Calculated properties

Q: What does DFT (LDA) give for a (010) film of TiRu3Al2 (about 13 Å thick ({110} on the underlying cubic axes), with Ag for the outermost Al)?
A: The work function is 5.07 eV.

Q: What does DFT-r2SCAN give for the (100) surface plane of La-Pt-Ni compound La$_{3}$Pt$_{3}$Ni (#44) (d$_{slab}$ = 4.0 Å)?
A: The work function is 2.80 eV.